Calculated properties

When NbIBrCl2 (space group Immm, orthorhombic) is calculated with r²SCAN+rVV10 shifted to the HSE06 gap, the static index of refraction (electronic only) is 2.41, the high-frequency dielectric constant ε∞ is 5.82, the n at 589 nm is 2.70, the long-wavelength birefringence is 0.280, the birefringence Δn at 589 nm is 0.414 and the direct optical absorption onset E_onset at 1 μm⁻¹ is 2.00 eV.

When Pt5La7 (space group C2/m, monoclinic) is calculated with r2SCAN, the single-crystal elastic constant C46 is 1.0 GPa.

When C10H19NO (space group P21, monoclinic) is calculated with r²SCAN+rVV10, the energy above the convex hull is 74 meV per atom, the energy of cohesion is 4.39 eV atom⁻¹ and the crystallographic density Dx is 1.21 g/cc.

When CoRb2Se2 (space group Ibam, orthorhombic) is calculated with r²SCAN+rVV10, the zz component of the Rb electric-field-gradient tensor in its principal axis system is -2.68 ×10²¹ V/m², the Rb quadrupolar asymmetry parameter ηQ is 0.57, the unsigned quadrupole coupling constant (QCC) of Rb is 8.64 MHz, the highest NQR transition frequency for Rb is 4.55 MHz, the zz component of the Co electric-field-gradient tensor in its principal axis system is -1.58 ×10²¹ V/m² and the Co quadrupolar asymmetry parameter ηQ is 0.87.

When double perovskite AlNaK2H6 is calculated with r2SCAN, the electron effective mass mn* (density of states) is 0.41 m0, the effective DOS Nc (T = 300 K) is 6.5e+18 per cm³, the energy separation between the two lowest conduction bands is 3.01 eV, the hole mass is 1.1 m0, the density of states effective mass of holes is 2.3 m0 and the effective density of states in the valence band at 300 K is 8.9e+19 per cm³.

We ran r²SCAN shifted to the HSE06 gap on SrPdP2O8 (space group P-3, trigonal) and found that its direct optical absorption onset E_onset at 1 μm⁻¹ is 3.43 eV, its theoretical absorption onset relative to the band gap is 0.12 eV, its direct optical absorption onset E_onset at 10 μm⁻¹ is 3.47 eV, its 589 nm absorption coefficient due to k-conserving transitions is 0.00 per μm and its maximum theoretical PV efficiency for a 0.5-micrometer-thick absorber (direct absorption only) is 1.5 %.

We ran r²SCAN+U on NiBiSr2O6 (space group I4/m, tetragonal) and found that its ⟨V_Bader⟩(Sr) is 15.9 Å³, its ⟨V_Bader⟩(Bi) is 12.1 Å³, its ⟨V_Bader⟩(Ni) is 7.7 Å³ and its ⟨V_Bader⟩(O) is 12.9 Å³.

We ran r²SCAN+U+rVV10 on V2WBr12 (space group C2/m) and found that its single-crystal elastic constant C46 is 1.1 GPa.

We ran r2SCAN on Sr3IrN3 (space group P63/m) and found that its D(EF) is 0.47 per eV per atom.

When Na3La9O27B8 (space group P-62m, hexagonal) is calculated with r2SCAN, the bandgap pressure coefficient αP is 37.7 meV/GPa, the theoretical ∂Eg/∂(ln V) is -4.37 eV, the theoretical hydrostatic deformation potential of the lowest direct gap (dE/d ln V) is -4.37 eV and the bulk modulus of elasticity is 116 GPa.

We ran r2SCAN on GaIr3Y3 (space group Cmcm, orthorhombic) and found that its ħω_p (intraband, unscreened) is 2.84 eV, its lowest of the three principal unscreened plasma energies is 1.93 eV, its lowest-energy plasmon is 12.63 eV, its plasmonic figure of merit −ε′/ε″ at 633 nm is 0.18, its solar absorptance αs (opaque) is 43 % and its daylight transmittance of a 10 nm film is 30 %.

When In3ZnAu2Ca2 (space group Cm, monoclinic) is calculated with r2SCAN, the reflectance trough wavelength is 570 nm and the reflectivity at the dip is 55 %.

When Co9Hf2Y (space group R-3m, rhombohedral) is calculated with r²SCAN + SOC, the magnetocrystalline anisotropy constant is 1.40 MJ/m³, the magneto-crystalline anisotropy energy E_MCA is 0.16 meV per magnetic atom, the anisotropy field Ba is 4.2 T, the hardness parameter κ is 1.60, the upper limit of the energy product is 137 kJ/m³ and the spin magnetisation is 0.83 T.

We ran r²SCAN+U on CuSbO3F (space group P-1, triclinic) and found that its mean Cu spin moment together with the spin it induces in its surroundings is 1 μB.

We ran r2SCAN on V2MnTe4 (space group C2/m, monoclinic) and found that its average net Bader charge per Mn atom is 1.00 e, its average net Bader charge per V atom is 1.13 e and its average net Bader charge per Te atom is -0.82 e.

We ran r2SCAN on Ag3CuSc4 (space group P4/mmm, tetragonal) and found that its bulk modulus K is 90 GPa.

When Zn5Rb2Sb4 (space group Cmcm, orthorhombic) is calculated with r²SCAN+rVV10, the plasma frequency is 0.57 eV, the Fermi-surface rms average of vF is 3.76 ×10⁵ m/s, the figure of merit ρ0λ is 691 ×10⁻¹⁶ Ω m², the min. plasma freq. is 0.46 eV, the maximum plasma frequency is 0.66 eV and the electrical resistivity times electron mean free path (ρ·λ) for transport along the best axis is 465 ×10⁻¹⁶ Ω m².

When Rb2NiPd2O6 (space group C2/m) is calculated with r²SCAN+U, the hole effective mass along [010] is 11 m0, the mh* (⊥ bc plane) is 12 m0 and the effective hole mass along the crystallographic c axis is 27 m0.

When Pd5ZrAs (space group P4/mmm, tetragonal) is calculated with r2SCAN, the absorption cross section per particle volume (C_abs/V) for a small sphere immersed in water, 400 to 700 nm is 13 μm²/μm³ and the absorption cross section per particle volume (C_abs/V) for a small sphere immersed in water, 700 to 1350 nm is 2.9 μm²/μm³.

We ran r2SCAN on SrIrPtGe2 (space group P4/nmm) and found that its imaginary dielectric function ε2 (interband only) at 3 eV is 8.1 and its imaginary dielectric function ε2 (interband only) at 5 eV is 5.7.

When ScCo2Sb (space group Fm-3m) is calculated with r2SCAN, the single-crystal elastic constant C11 is 229 GPa, the single-crystal elastic constant C12 is 106 GPa and the single-crystal elastic constant C44 is 95.9 GPa.

We ran r2SCAN on Sr2TaNbO6 (space group Fm-3m) and found that its closest Ta–O contact distance is 2.00 Å, its closest Nb–O contact distance is 2.03 Å and its closest Sr–O contact distance is 2.85 Å.

We ran r²SCAN+rVV10 shifted to the HSE06 gap on TbSmNa2Se4 (space group P2/m, monoclinic) (remark: 4f levels left out) and found that its theoretical absorption onset relative to the band gap is 0.85 eV, its direct optical absorption onset E_onset at 10 μm⁻¹ is 3.47 eV, its 589 nm absorption coefficient due to k-conserving transitions is 0.00 per μm and its maximum theoretical PV efficiency for a 0.5-micrometer-thick absorber (direct absorption only) is 1.7 %.

We ran r2SCAN on Ru5WTi6 (space group Immm, orthorhombic) and found that its absorption cross section per particle volume (C_abs/V) for a small sphere immersed in water, 400 to 700 nm is 7.8 μm²/μm³ and its absorption cross section per particle volume (C_abs/V) for a small sphere immersed in water, 700 to 1350 nm is 3.9 μm²/μm³.